Simulation summary

formula	symmetry	functional	lowest optical phonon at the zone centre (negative if imaginary) [cm⁻¹]
Mg2Hg2STe3	R3m	SevenNet-l3i5 (machine-learned potential)	19.64